r2SCAN+rVV10 gives a shorted Hf0.5Zr0.5O2-based FeCAP (Pca21 phase, (001) orientation) with Ni(001) electrodes (thickness 10 cation planes, ordered alloy, fcc Ni electrodes strained onto the film, abrupt single-domain, P with respect to cubic fluorite, at the electrode the polarization points away from) (remark: not checked against measurements) an areal number density of film Zr to electrode Ni contacts of 13.3 per nm², a smallest interatomic separation between film-side Zr and electrode-side Ni of 2.87 Å and a mean contact distance d(Zr_film–Ni_electrode) of 3.28 Å. r2SCAN + transition-state theory with a kT/h prefactor gives a regular O atom near the interface of SiO2 on Si0.5Ge0.5(001) strained to Si (0.3 Å into the Si0.5Ge0.5 from interface 1, total charge +1, reaction: H in a bond of the channel → H on the interface's O) (remark: one path at one site in one model; more than one step, with one saddle converged; not checked against measurements) a lg(k_f/s⁻¹), ZPE-corrected, at 125 °C of -7.3, a lg(k_f/s⁻¹), ZPE-corrected, at 400 °C of 1.2, a log10(k_rev/s⁻¹) with zero-point energy correction at 125 °C of -2.4 and a log10(k_rev/s⁻¹) with zero-point energy correction at 400 °C of 4.1. ωB97X-D3(BJ) gives the reactant complex of the gas-phase protolysis WO(OH)F3 + H2O → WO(OH)2F2 + HF (singlet) a distance between the H and F atoms that become bonded in the reaction of 2.57 Å and a Mayer bond order of the H–F bond formed in the reaction of 0.00. optB86b-vdW gives a bilayer of α-In2Se3-type Al2Te3 (fourfold side down) sliding from AbBcA BaAcB to AbBcA CbBaC stacking (sites lettered from the bottom, anions in capitals) (remark: not checked against measurements; rough, as the gap is nearly or fully closed; sensitive to the choice of valence shells) an interlayer binding energy (in AbBcA BaAcB stacking) of 19.57 meV/Å² and a peak interlayer shear stress (out of AbBcA BaAcB stacking) of 294 MPa.